monoclinic Cu2ZnGe5P8 (space group C2) by DFT (r2SCAN) => volume per atom 19 Å3/atom
trigonal AlGe3Te5 (space group P3m1), ISPIN = 1 by r²SCAN+rVV10 => volume per atom 27 Å3/atom